* threefold-coordinated Si with a dangling bond and three Si neighbours near the interface of SiO2 with Si0.75Ge0.25(001) pseudomorphically strained to Si, 0.8 Å into the Si0.75Ge0.25 from interface 2, total charge +1, reaction: Si-H → bare Si + H in a nearby bond: DFT (r2SCAN) (remark: one path at one site in one model; the products have a lower arrangement; the same calculation in HSE06 missed its lab check) energy of the transition state relative to the final state 0.59 eV
* gas-phase reaction La(iBu)3 → LaH(iBu)2 + Me2C=CH2: PBE0-D3(BJ) (remark: not checked against measurements; the saddle lies below the separated products) ΔH‡ (298 K), one step 72.9 kJ/mol, ΔS^‡ for one step at 298 K, 1 bar 6 J/(mol K)
* elementary step CH3OH* → CH2OH* + H* over Ru(0001) in the presence of 1.3 adsorbed PhEt molecules per nm², 1.59 nm² cell, PhEt: ethylbenzene: RPBE//rev-vdW-DF2 (remark: the clean surface's cell may differ in width) TS energy shift, covered minus clean surface, gas-referenced 0.42 eV
* pseudomorphic Ni film on fcc Co(111): rev-vdW-DF2 (remark: the same calculation in r2SCAN+rVV10 missed its lab check on wetting; the program warned about an electronic state) E_b(1 ML) = (E_slab + N E_atom − E_ML/slab)/N 4.99 eV
* Ca/O co-substituted zinc-blende AlN with cation-site Ca and anion-site O fractions of 4.17% and 4.17% respectively, stress-free, one quasi-random Al46Ca2N46O2 cell: HSE06 on r²SCAN+rVV10 geometries (remark: not checked against measurements) ΔE_VBM with respect to the wurtzite phase (aligned at anion sites) 0.16 eV, conduction band edge position relative to the wurtzite conduction band edge, aligned at the anions -0.95 eV
* aqueous conversion of [SbCl2(OH)(H2O)] (seesaw, singlet) to [SbCl2(OH)] (trigonal pyramidal, singlet), balanced by liquid water: r²SCAN-D4/SMD//B3LYP-D4 with no outer waters (remark: not checked against measurements) standard-state Gibbs free energy change (25 °C) 0.3 kJ/mol
* a-InGaZnO4 (low density, 5.24 g/cc), Zn atom (bonded to 4 O; 3.21 Å from the defect) at interstitial H (charge -1; as H on metal; nearest metals Ga at 1.6 Å, Zn at 1.8 Å, Ga at 3.0 Å, Zn at 3.2 Å and Ga at 3.3 Å): DFT (r2SCAN) (remark: such values missed their lab check; a learned potential made the glass; usually not the lowest form at this charge) zinc-67 quadrupolar coupling C_Q -10.5 MHz, η_Q 0.59
* SiMe3(OH) adsorbed on α-cristobalite SiO2(101) with 4.9 single silanols per nm², coverage 0.61 per nm², intact: RPBE-D3//r²SCAN+rVV10 (remark: the same calculation in r2SCAN+rVV10 missed its lab check) E_ad (negative values indicate attraction to the surface) -0.81 eV
* tantalum metal (Im-3m), under a constant hydrostatic pressure of 8 GPa, in shear on (112) along [-1-11], other stresses relaxed, stress and strain counted from the hydrostatic state: DFT (r2SCAN) (remark: past the first instability in r2SCAN) minimum eigenvalue of the acoustic tensor at 17.5% shear strain 8.5 GPa
* the reaction CH2CH* + O* → C2H2* + OH* on Cu(111): rev-vdW-DF2 TS C···H distance (bond cleavage) 1.35 Å, d_TS(H-O), forming bond 1.31 Å, modulus of the imaginary harmonic frequency of the transition structure on a rigid slab 1428 cm⁻¹, Bader charge on the adsorbate in the transition state (net) -1.22 e, ZPE(TS) − ZPE(reactant state) -0.15 eV
* In2RhLi (Fm-3m): r²SCAN+SOC (remark: not checked against measurements) Drude plasma frequency squared, (ħω_p,D)² 49.7 eV²
* OH-terminated amorphous Al2O3 (7.2 OH nm⁻²), reaction C2H6ClOSi* + H* → C2H7ClOSi at a full inhibitor layer of dichlorodimethylsilane (bound by SiMe2Cl2 + H* → SiC2H6Cl* + HCl; 3.6 per nm²), 1.11 nm² cell: transition-state theory on ωB97M-V//r²SCAN+rVV10 (remark: r2SCAN+rVV10 missed its lab check on layers' densities and losses; one patch of a glass that a learned potential made; the slab has a lower form) E_a(forward, 250 °C) in the Arrhenius rate law 0.66 eV, common logarithm of the forward-reaction rate coefficient in s⁻¹ at 250 °C 6.5, log k_b (base 10, backward reaction, s⁻¹) at 250 °C 11.9, Arrhenius activation energy of the gaseous product's desorption step, 250 °C 0.79 eV, log10 of the rate coefficient for desorption of the gaseous product in s⁻¹ at 250 °C 11.1
* Ag in place of one Si atom in the top plane of the Si-terminated Mo3Si(110) surface: RPBE on rescaled rev-vdW-DF2 geometries (remark: the same calculation in rev-vdW-DF2 missed its lab check on pure metals) formation energy of substitutional Ag on the Si site (referenced to the elemental solids) 1.63 eV, E_segr from a like site at 3.2 Å depth to this site (negative if exothermic) -1.01 eV
* Si(111), with one H on each top Si atom, band of the antisymmetric deformation of CH3 bonded to C (mixed with the scissor of CH2 bonded to C and N; 7 modes per cell) at the reacting site after the step Si-H* + Hf(NEtMe)4 → Si-Hf(NEtMe)3* + HNEtMe, 1.2 nm² cell: r²SCAN+rVV10 (remark: the product may have lower forms) harmonic band position averaged over modes with intensities as weights 1473 cm⁻¹, harmonic frequency of the deuterated isotopologue (D replacing H) 1062 cm⁻¹
* 4H-SiC (P63mc), Cr on Si's site, 4H polytype, charge -2, spin 2, on the quasi-cubic site of Si, about C3v symmetry, nucleus: C with 4 Si at 1.86 to 1.90 Å, 4.78 Å from the atom with the most spin, mean of 6 alike: hybrid DFT (HSE06) isotropic ¹³C hyperfine coupling constant 3.53 MHz, b(¹³C) (where A∥ = a + 2b) 0.37 MHz, net unpaired spin inside the atomic Voronoi polyhedron 0.010 electrons, net s-electron spin within the atom's projector augmented-wave sphere 0.002 electrons, l = 1 component of the spin population in the atom's PAW sphere 0.004 electrons
* OH-terminated amorphous HfO2 (6.7 OH nm⁻²), reaction HfCl4 → HfCl3* + Cl* at a full inhibitor layer of butylamine (bound by BuNH2 + OH* → C4H10N* + H2O; 4.2 per nm²), less one molecule per cell,, 1.19 nm² cell, gas at 10 Pa: transition-state theory on rev-vdW-DF2//r²SCAN+rVV10 (remark: not checked against measurements; an unconfirmed saddle; one patch of a glass that a learned potential made; with estimated vibrations) log10 of the rate constant from the adsorbed state in s⁻¹ at 250 °C 8.7
* isolated system of one neutral mercury atom and one neutral bismuth atom, lowest electronic state found, classical scattering by the repulsive part of the potential, by centre-of-mass energy: scalar-relativistic MP2 (remark: not checked against measurements) momentum transfer cross-section σ_mt at a collision energy of 100 eV 6.31 Å², momentum transfer cross-section σ_mt at a collision energy of 300 eV 4.25 Å²
* nickel monoaluminide (Pm-3m), point defect Ru_{Al}: RPBE (remark: not checked against measurements) formation energy relative to the most stable Ru site in the extreme Ni-rich limit, where a native defect has zero formation energy 0.84 eV, formation energy relative to the most stable Ru site in the extreme Al-rich limit, where a native defect has zero formation energy 2.65 eV, formation energy relative to the most stable Ru site, at the midpoint of the chemical potential range 1.74 eV
* reaction Ru(EtCp)2* → Ru(cyclo[C(CHCH3)CHCHCHCH])(EtCp)* + H* on Al-terminated RuAl(100): RPBE//rev-vdW-DF2 apparent activation energy relative to the gas-phase reactant 1.82 eV
* β-Si3N4(0001) surface with OH and NH densities of 6.0 and 6.0 nm⁻², respectively, H2 adsorbed on a full inhibitor layer of (dimethylamino)trimethylsilane (bound by SiMe3(NMe2) + H* → SiC3H9* + C2H7N; 2.0 per nm²), 1.50 nm² cell: r²SCAN+rVV10 (remark: the slab has a lower form) minimum adsorbate–surface H–H distance 2.62 Å, net Bader charge of the adsorbed molecule 0.00 e
* a free-standing (111) film of 2 cation layers cut from brookite (Pbca) TiO2, indexed on a 9.2 × 5.4 × 5.1 Å cell, bare: PBEsol on r²SCAN+rVV10 geometries (remark: not checked against measurements) E_surf (mean of both faces) 0.9 J m⁻², absolute difference in E_vac between the top and bottom surfaces 0.11 eV
* the C54 TiSi2(001) / 28.8 O atoms per nm² / C54 TiSi2(001) junction, listed from the bottom up, close-packed rows parallel, with a the shortest axis and c the longest: DFT (r2SCAN) (remark: this method missed its lab check; an idealized interface; it has moments that may be an artifact; a lower structure may exist) separation energy per unit area at the weakest plane 1.02 J m⁻²
* metal-ferroelectric-metal stack of (001)-oriented P4mm PbZr0.5Ti0.5O3 and Cu(001) electrodes at zero bias, 17 cation planes thick, ending in PbO, ordered alloy, fcc Cu strained to fit the film, single domain: HSE06 band edges on the r²SCAN+rVV10 line-up (remark: this method missed its lab check; an interface reacted) φ_Bn at the interface where P points from the electrode into the film 1.29 eV, Φ_n (P pointing toward the interface) 1.23 eV, p-type Schottky barrier with polarisation pointing away from the interface 2.23 eV, p-type Schottky barrier with polarisation pointing towards the interface 2.29 eV
* TS2 structure on the Si–Ge cleavage pathway of Si(GeH3)2(OH)-GeH3 (a molecular model of SiGe) reacting with HF in water, 3 further explicit waters, etchant at 1 mol/L, associative path; at this point: Si-Ge breaks: ωB97M-V/SMD//B3LYP-D4 Wiberg bond index of the Si–Ge bond to the leaving group 0.10, net atomic charge of the silicon centre from intrinsic atomic orbitals 1.15 e, charge of the departing Ge atom in the intrinsic atomic orbital basis -0.37 e
* polar orthorhombic HfO2 (space group 29) with cation-site B at 6.25% and compensating O vacancies on 1.56% of the O sublattice, stress-free, one quasi-random Hf30B2O63 cell, lowest unconstrained path found for polarization reversal in 32 formula units: DFT (PBEsol) (remark: not checked against measurements) polarization switching barrier 63.9 meV per formula unit
* zinc-blende AlAs (F-43m), N on As's site, neutral: DFT (r2SCAN) off-centre shift of nitrogen relative to the lattice site 0.00 Å
* germanium, V_{Ge}-Ga_{Ge} associate, net spin 1 μB at charge -2 and 0 μB at charge -3: DD-r²SCAN (remark: depends on the cell's size) (3−/2−) level relative to the valence band maximum 0.57 eV, (3−/2−) level's depth below the conduction band minimum 0.14 eV
* reaction CH2C(O)CHCO* + O* → CHC(O)CHCO* + OH* on the Co(0001) surface: rev-vdW-DF2 TS C···H distance (bond cleavage) 1.59 Å, d_TS(H-O), forming bond 1.26 Å, modulus of the imaginary harmonic frequency of the transition structure on a rigid slab 1618 cm⁻¹, Bader charge on the adsorbate in the transition state (net) -2.20 e, ZPE(TS) − ZPE(reactant state) -0.17 eV
* reaction Mo((CH3)3CN)(NH3)* → Mo((CH3)3CNH)(NH2)* on Mo/N-terminated β-Mo2N(001): rev-vdW-DF2 (remark: this method puts whole depositions too far uphill; the program warned about an electronic state) reaction energy relative to isolated adsorbed species, without coadsorbate interactions -0.94 eV
* gaseous MoHCl4⁺, rearranged, cation of: tetrachlorohydridomolybdenum: ωB97M-V//ωB97X-D3(BJ) spin multiplicity of the lowest electronic state 3
* Ni12Lu2P7 (P-6), r2SCAN structure: r²SCAN+SOC + Boltzmann transport with a constant mean free path (remark: the same calculation in r2SCAN missed its lab check; a component's sign depends on the scattering that is assumed; so anisotropic that a polycrystal's value can lie far from the mean) weak-field ordinary Hall coefficient at 295 K with the magnetic field along the a axis -0.537 ×10⁻¹⁰ m³/C, normal Hall coefficient at 295 K in a weak magnetic field parallel to c (negative for n-type conduction) 12.3 ×10⁻¹⁰ m³/C, ordinary Hall effect (OHE) coefficient averaged over orientations at 295 K (weak field, negative for electrons) 3.74 ×10⁻¹⁰ m³/C
* P-doped m-Hf0.5Zr0.5O2 (space group P21/c), 12.5% P and 3.12% charge-compensating vacancies on the cation sites, stress-free, one quasi-random Zr14Hf13P4O64 cell: DFT (LDA) (remark: not checked against measurements) ⟨ε_∞⟩ 4.85